* AgTaF6 (P4_2/mcm): DFT (r2SCAN) G-modulus 4 GPa, modulus of elasticity 12 GPa
* antiferroelectric orthorhombic PbHfO3: r²SCAN+rVV10 G-modulus 81 GPa, modulus of elasticity 205 GPa